Computed values

- rhombohedral ordered Na1.5Li0.5F (R-3m): r2SCAN+rVV10 heat of formation -1.89 eV per atom
- monoclinic WAsSe (C2/m): r2SCAN heat of formation -0.15 eV per atom
- hexagonal Nb3AsTe3 (P63/m): r2SCAN+rVV10 heat of formation -0.64 eV per atom
- cubic CoGdLiH6 (F-43m): r2SCAN heat of formation -0.48 eV per atom